| Compound | Space group | System | Theory | Remark | Result |
|---|---|---|---|---|---|
| FeMgCl$_{6}$ | R-3 | - | optPBE-vdW | - | largest spin moment on one atom 3.206 μB |
| InCoLi$_{2}$F$_{7}$ | Ima2 | - | r²SCAN | - | largest spin moment on one atom 2.750 μB |
| rosiaite-type PbSb$_{2}$O$_{6}$ | - | -4.5% biaxial strain in the (0001) plane, other dimensions held | LDA | - | mean electron effective mass 0.39 electron masses |
| Co$_{3}$MnHf$_{2}$ | R-3m | -1.5% biaxial strain in the (0001) plane, other dimensions held | LDA | doubtful | magnetocrystalline anisotropy (positive for an easy axis) -0.149 meV/atom; magnetocrystalline anisotropy per volume (positive for an easy axis) -1.923 MJ/m³; orbital moment of the most magnetic element -0.008 μB; energy relative to the unstrained cell 8.973 meV/atom; mean in-plane stress, positive in tension -7.848 GPa |